Calculated properties

With r²SCAN+rVV10, we obtain for an otherwise clean buckled-dimer Si(100)-p(2×2) slab with adsorbed atomic S (at an adsorbate coverage of 0.85 per square nanometre) a minimum S-Si distance between adsorbate S and surface Si of 2.15 angstrom. Calculations on HexSH adsorbed on dried amorphous SiO2, with strained, exposed Si and 1.4 free OH per nm² (adsorbed as the whole molecule, 0.69 per square nanometre) with r²SCAN+rVV10 (remark: one small patch, and a learned potential made the glass; the surface is metastable, as it has a lower form) yield a minimum S-Si distance between adsorbate S and surface Si of 2.34 angstrom and a largest Δd(S-C) on adsorption of 0.011 angstrom. Calculations on atomic S adsorbed on bare C54-TiSi2(001) (coverage 0.64 per nm²) with RPBE (remark: the thin slab distorts; the surface is metastable, as it has a lower form) yield a minimum S-Si distance between adsorbate S and surface Si of 2.26 angstrom.